DFT results

cubic TiNb3 [Fm-3m, #225]; DFT (PBEsol); mean density of states in a window of roughly ±0.2 eV centred on E_F: 1.732 states/eV per atom; avg. Fermi velocity v_F: 4.193 10⁵ m/s; Hill-averaged shear modulus G_H: 25.04 GPa; Young's modulus E in the Hill approximation: 71.46 GPa; elastic stiffness coefficient c11: 221.2 GPa; elastic stiffness coefficient c12: 134.1 GPa; vs experiment: Ti0.25Nb0.75 (alloy, Im-3m): Young's modulus 104 GPa (298 K, dynamic impact)
trigonal MgLaPd2Ge2 [P-3m1, #164], (10-10) face, 15.0 Å thick film; HSE06 hybrid DFT; mean density of states in a window of roughly ±0.2 eV centred on E_F: 0.424 states/eV per atom
tetragonal V7Ru [I4/mmm, #139], (100) face, 8.4 Å thick film; r²SCAN+SOC; mean density of states in a window of roughly ±0.2 eV centred on E_F: 1.088 states/eV per atom
monoclinic BaCuSn [C2/m, #12], (110) face, 8.3 Å thick film; r2SCAN meta-GGA; mean density of states in a window of roughly ±0.2 eV centred on E_F: 0.691 states/eV per atom
CsCl-type UAs; r²SCAN+SOC; mean density of states in a window of roughly ±0.2 eV centred on E_F: 0.901 states/eV per atom; largest on-site spin moment: 2.659 μ_B; highest atom-resolved orbital moment m_L in absolute value: 1.232 μ_B; vs experiment: UAs (Fm-3m): ordered moment 1.89 μB (for U)
tetragonal BaPd2P4 [I4/mmm, #139], (100) face, 6.8 Å thick film; rVV10; mean density of states in a window of roughly ±0.2 eV centred on E_F: 0.230 states/eV per atom
monoclinic MnAsS4 [C2/m, #12]; HSE06 hybrid DFT; mean density of states in a window of roughly ±0.2 eV centred on E_F: 0.133 states/eV per atom; spin polarization around the Fermi energy: -21.19 %; largest on-site spin moment: 3.169 μ_B
Pt3Ag2 [R-3m], (10-11) surface, 9.6 Å film; optB86b-vdW; mean density of states in a window of roughly ±0.2 eV centred on E_F: 1.003 states/eV per atom
cubic LaYAg2 [Fm-3m, #225], (110) face, 7.8 Å thick film; r²SCAN+SOC (remark: doubtful); mean density of states in a window of roughly ±0.2 eV centred on E_F: 1.022 states/eV per atom
tetragonal CsF2 [I4/mmm, #139], (001) face, 17.8 Å thick film; DFT (PBEsol); mean density of states in a window of roughly ±0.2 eV centred on E_F: 0.443 states/eV per atom
monoclinic SrCu2In5 [C2/m, #12], (001) face, 8.1 Å thick film; BEEF-vdW; mean density of states in a window of roughly ±0.2 eV centred on E_F: 0.469 states/eV per atom
hexagonal Rh3Cu [P-6m2, #187], (11-20) face, 4.0 Å thick film; r2SCAN meta-GGA; mean density of states in a window of roughly ±0.2 eV centred on E_F: 1.335 states/eV per atom
orthorhombic TaPt2Ni [Pmmn, #59]; SG4; mean density of states in a window of roughly ±0.2 eV centred on E_F: 0.515 states/eV per atom
tetragonal RhZn8 [I4/mmm, #139], (100) face, 8.2 Å thick film; r²SCAN-L (remark: doubtful); mean density of states in a window of roughly ±0.2 eV centred on E_F: 0.329 states/eV per atom
In5P2Sb3, (010)-oriented slab, thickness t ≈ 9 Å (ordered-cell indices), Al substitution at the outermost In sites; BEEF-vdW; mean density of states in a window of roughly ±0.2 eV centred on E_F: 0.474 states/eV per atom
tetragonal V2Ir3Zn [P4/mmm, #123]; OFR2; mean density of states in a window of roughly ±0.2 eV centred on E_F: 0.888 states/eV per atom
tetragonal CrCoPt2 [I4/mmm, #139], (100) face, 3.7 Å thick film; DFT-LDA (remark: not the ground state); mean density of states in a window of roughly ±0.2 eV centred on E_F: 2.095 states/eV per atom; spin polarization around the Fermi energy: -6.82 %; largest on-site spin moment: 3.667 μ_B
triclinic Au2GeBi2 [P-1, #2], (110) face, 7.7 Å thick film; PBEsol+D3(BJ); mean density of states in a window of roughly ±0.2 eV centred on E_F: 0.400 states/eV per atom
tetragonal YbRu2Ge2 [I4/mmm, #139], (100) face, 6.3 Å thick film; r2SCAN meta-GGA (remark: doubtful: the average over energy may be far from the value at the Fermi level itself, and can even change the other way); mean density of states in a window of roughly ±0.2 eV centred on E_F: 1.974 states/eV per atom
tetragonal Pt5PdCu4 [P4/mmm, #123], (110) face, 7.7 Å thick film; DFT (PBEsol) (remark: doubtful); mean density of states in a window of roughly ±0.2 eV centred on E_F: 1.119 states/eV per atom
tetragonal Sc5Pd4Al [P4/mmm, #123], (101) face, 9.7 Å thick film; HSE06 hybrid DFT; mean density of states in a window of roughly ±0.2 eV centred on E_F: 0.522 states/eV per atom
cubic TiIrZn2 [F-43m, #216], (110) face, 8.6 Å thick film; r²SCAN+SOC (remark: doubtful: the cells may differ in a second way, such as a distortion that only some of them made, so their differences needn't come from the stated change); mean density of states in a window of roughly ±0.2 eV centred on E_F: 0.557 states/eV per atom
Pd; optB88-vdW; mean density of states in a window of roughly ±0.2 eV centred on E_F: 2.331 states/eV per atom; avg. Fermi velocity v_F: 2.755 10⁵ m/s
orthorhombic KScRu2O6 [Imm2, #44]; r2SCAN meta-GGA; mean density of states in a window of roughly ±0.2 eV centred on E_F: 0.294 states/eV per atom; spin polarization around the Fermi energy: -99.81 %; largest on-site spin moment: 1.178 μ_B